DFT results

1. rhombohedral Sr$_{3}$P$_{2}$H$_{4}$ in R$\bar{3}$m: r²SCAN+rVV10 mean atomic volume 20 Å³ per atom
2. rhombohedral HfTi$_{2}$VO$_{6}$ (hafnium titanium vanadium oxide) in R3, (2$\bar{1}$$\bar{1}$3) facet: r2SCAN E$_{surf}$ 1.5 J/m²
3. monoclinic Ti$_{2}$NbC$_{2}$ (titanium niobium carbide) in C2/c: r2SCAN formation enthalpy -0.8 eV atom⁻¹
4. orthorhombic AgInGeS4 in Pnma: HSE06 calculated energy gap 1.1 eV
5. tetragonal NaPrTe$_{2}$ (sodium praseodymium telluride) in I4/mcm: HSE06 (remark: 4f levels left out) calculated energy gap 0.5 eV
6. FeCo4Ge in Cmme: r2SCAN formation enthalpy -0.1 eV atom⁻¹
7. tetragonal Co$_{2}$TaGe (cobalt tantalum germanide) in I4/mmm: r2SCAN mean atomic volume 13 Å³ per atom
8. cubic PdAsP in P2$_{1}$3: r2SCAN bulk elastic modulus 136 GPa
9. HfW2O2Se4 in P-3m1: r²SCAN+rVV10 mass per unit volume 9.01 g cm⁻³, energy above the convex hull of competing phases 113 meV/atom, E$_{coh}$ 6.02 eV atom⁻¹
10. Sc3IrV4O16 in P2: r²SCAN+U magnetization M 0.0 μB per atom
11. tetragonal Mn$_{3}$Pd$_{6}$Pb intermetallic in P4/mmm: r2SCAN bulk elastic modulus 141 GPa
12. Sr3Lu4O9 in R32: HSE06 calculated minimum direct energy gap 4.71 eV
13. Pt4Cu2ZnAl in Cmmm: r2SCAN mean atomic volume 14 Å³ per atom
14. orthorhombic ZrHgCd intermetallic in Pnma: r2SCAN bulk elastic modulus 89 GPa
15. orthorhombic NaSn$_{2}$I$_{5}$ (sodium tin iodide) in Cmcm: HSE06 calculated minimum direct energy gap 1.76 eV
16. trigonal LaCuTe$_{2}$ (lanthanum copper telluride) in P3m1: r²SCAN+rVV10 magnetization M 0.0 μB per atom
17. Zr4TiCN4 in I4/m: r2SCAN bulk elastic modulus 257 GPa
18. tetragonal Al$_{5}$BeIr$_{8}$K$_{2}$Ge$_{2}$ in I4/mmm: r²SCAN+rVV10 mean atomic volume 17 Å³ per atom
19. tetragonal AgCu$_{2}$TaTe$_{4}$ (silver copper tantalum telluride) in P$\bar{4}$2m: an optimally tuned hybrid with spin-orbit coupling calculated energy gap 1.8 eV
20. rhombohedral KSn$_{6}$Ge$_{24}$MoTe$_{32}$ in R3m: r²SCAN+rVV10 (remark: the magnetic order is undecided) magnetization M 0.0 μB per atom
21. CsZr3Te2 in P4/nmm: rev-vdW-DF2 mean atomic volume 32 Å³ per atom
22. tetragonal BaRuGe (barium ruthenium germanide) in P4/nmm: r²SCAN+rVV10 G 21 GPa, Young modulus 52 GPa
23. BaAc4P4S in I4/m: r2SCAN G 39 GPa, Young modulus 98 GPa
24. cubic Bi$_{4}$Ru$_{3}$O$_{12}$ (bismuth ruthenium oxide) in I$\bar{4}$3d: r2SCAN formation enthalpy -0.9 eV atom⁻¹